First-principles data

crystal & space group & system & theory & remark & Δμ$_{tot}$ of the cell upon incorporation of a single H atom [μB] \\
\hline
Hf$_{2}$CoP & P2$_{1}$/m & H$_\text{i}$ center & r²SCAN & - & 0.00 \\
LaMg12 & I4/mmm & interstitial H & r²SCAN & - & 0.00 \\
scandium manganese carbide Sc3MnC3 & #63 & H interstitial defect (H_i) & r²SCAN & - & 1.42 \\
TiCu$_{2}$P & I4$_{1}$/amd & H$_\text{i}$ center & r²SCAN & - & 0.00 \\
CoB (cobalt monoboride) & Pnma & H$_\text{i}$ center & BEEF-vdW & - & 0.00 \\
HoAu$_{4}$ & I4/m & H$_\text{i}$ center & r²SCAN & 4f moments left out & 0.00 \\
IrZn$_{4}$ & I4/m & H$_\text{i}$ center & r²SCAN & - & 0.00 \\
SrInAs & P4/nmm & H$_\text{i}$ center & r²SCAN & - & 0.00 \\
Ho$_{2}$CoAl$_{8}$ & P4/mmm & H$_\text{i}$ center & r²SCAN & 4f moments left out & 0.00 \\
La$_{3}$Ni$_{2}$Zn & P2$_{1}$/c & H$_\text{i}$ center & r²SCAN & - & 0.00 \\
HfTi$_{2}$N$_{4}$ & Cmcm & H$_\text{i}$ center & r²SCAN & - & 0.00 \\
WNi4 & I4/m & interstitial H & r²SCAN & - & 0.00 \\
La$_{2}$Ni$_{4}$GaSi$_{3}$ & P$\bar{4}$m2 & H$_\text{i}$ center & r²SCAN & - & 0.00 \\
Ru$_{2}$P (diruthenium phosphide) & Pnma & H$_\text{i}$ center & r²SCAN & - & 0.00 \\
Mg6AgTl & P-6m2 & interstitial H & r²SCAN & - & 0.00 \\